{"compound": "bare siloxane-terminated α-quartz SiO2(0001)", "system": "reaction BCl3 → BCl2* + Cl* (dissociative adsorption), in-plane supercell area of 1.44 nm²", "method": "transition-state theory on r²SCAN+rVV10", "remark": "this method missed its lab check on barriers; may be largely strain", "log10 of the rate of crossing the barrier in s⁻¹ (from the gas at 1 Torr, per free site, 100 °C)": -42.7, "log10 of the rate of crossing the barrier in s⁻¹ (from the gas at 1 Torr, per free site, 200 °C)": -33.5, "log10 of the rate of crossing the barrier in s⁻¹ (from the gas at 1 Torr, per free site, 300 °C)": -27.4, "log10 of the rate of crossing the barrier in s⁻¹ (from the gas at 1 Torr, per free site, 400 °C)": -23.2, "log10 of the rate constant of crossing the barrier in s⁻¹ (from the adsorbed state, 100 °C)": -35.8, "log10 of the rate constant of crossing the barrier in s⁻¹ (from the adsorbed state, 200 °C)": -25.9}